Formula	Space group	System	Functional	Remark	Isotropic hyperfine parameter a for zirconium-91 [MHz]
monoclinic zirconium oxide	P2₁/c, #14	chlorine incorporated on the oxygen sublattice complexed with calcium incorporated on the zirconium sublattice (Cl_O–Ca_Zr), charge -2, spin 1/2, on the O site with 3 Zr at a mean 2.09 Å, about C1 symmetry, nucleus: Zr with 7 O at 2.07 to 2.29 Å, 3.11 Å from the atom with the most spin	DFT-HSE06	hardly checked against measurements for such a metal; much of the isotropic part may be the PAW potential's error; the isotropic part is numerically unsure by about 3 MHz; the orbital term is left out, and may be large; the isotropic part lacks core polarization	31.6